When CaZn2O3 (Pmn21) is calculated with r2SCAN meta-GGA, the energy of formation is -2.11 eV per atom.
When VTi2TeSe4 (P1) is calculated with r2SCAN+rVV10, the energy of formation is -1.16 eV per atom.
We ran r2SCAN meta-GGA on Co2UB (Cmcm) and found that its energy of formation is -0.11 eV per atom.
We ran r2SCAN meta-GGA on SnZnCu6 (Fm-3m) and found that its energy of formation is 0.02 eV per atom.
When Ge3As2Se3 (P2) is calculated with r2SCAN+rVV10, the energy of formation is -0.20 eV per atom.
When Mo3CaP (P-6m2) is calculated with r2SCAN meta-GGA, the energy of formation is -0.43 eV per atom.
When Al2O5C (Pbam) is calculated with r2SCAN+rVV10, the energy of formation is -2.47 eV per atom.
When Ag5Ti3Sr (Pmma) is calculated with r2SCAN meta-GGA, the energy of formation is -0.10 eV per atom.
We ran r2SCAN meta-GGA on Zn4CO (P21) and found that its energy of formation is -0.43 eV per atom.
We ran r2SCAN meta-GGA on PbSi6 (Cmcm) and found that its energy of formation is 0.25 eV per atom.
When AlLaGeS5 (P2_1/c) is calculated with r2SCAN+rVV10, the energy of formation is -1.31 eV per atom.
When cavoite (V3CaO7) is calculated with r2SCAN+U, the energy of formation is -2.72 eV per atom.